Simulation summary

- tetragonal indium gallium aluminum nitride InGaAl2N4 [I-4], (100) facet, 4.6 Å film: PBE mean nearest-neighbor separation 1.837 Å, slab thickness d between the centres of the outermost atoms 3.836 Å, separation of the closest pair of atoms 1.504 Å
- rhombohedral cadmium indium aluminum oxide CdInAlO4 [R3m], (11-20) facet, 6.7 Å film: PBE mean nearest-neighbor separation 1.977 Å, slab thickness d between the centres of the outermost atoms 5.763 Å, separation of the closest pair of atoms 1.789 Å
- monoclinic sodium cobalt ruthenium oxide Na2CoRuO4 [C2/m], (010) facet, 7.6 Å film: PBE mean nearest-neighbor separation 2.041 Å, slab thickness d between the centres of the outermost atoms 6.476 Å, separation of the closest pair of atoms 1.908 Å
- orthorhombic intermetallic CoFe [Cmmm], (100) facet, 5.6 Å film: PBEsol mean nearest-neighbor separation 2.337 Å, slab thickness d between the centres of the outermost atoms 4.145 Å, separation of the closest pair of atoms 2.327 Å
- orthorhombic cadmium antimonide CdSb [Pbca], (001) facet, 8.5 Å film: PBEsol mean nearest-neighbor separation 2.787 Å, slab thickness d between the centres of the outermost atoms 6.395 Å, separation of the closest pair of atoms 2.762 Å
- intermetallic Ni3Fe, slab cut parallel to the (111) plane, about 8 Å thick, with Pt for the outermost Ni: PBE mean nearest-neighbor separation 2.491 Å, distance between the outermost atomic planes 6.507 Å, minimum distance d_min from a substitution site to any atom in the rest of the slab 2.507 Å
- ScOs2 [P63/mmc], (10-10) surface, 4.5 Å film: r2SCAN mean nearest-neighbor separation 2.595 Å, slab thickness d between the centres of the outermost atoms 2.988 Å, separation of the closest pair of atoms 2.328 Å
- orthorhombic tridymite (SiO2) [C222_1], (110) facet, 4.4 Å film: PBE mean nearest-neighbor separation 1.648 Å, slab thickness d between the centres of the outermost atoms 2.290 Å, separation of the closest pair of atoms 1.628 Å